DFT results

AgBSi [P63/mmc] by PET-OMAD-S (machine-learned potential) → ΔE$_{f}$ 0.41 eV atom⁻¹
HgSbSe$_{2}$ [R$\bar{3}$m, #166] by GGA-PBE → ΔE$_{f}$ -0.14 eV atom⁻¹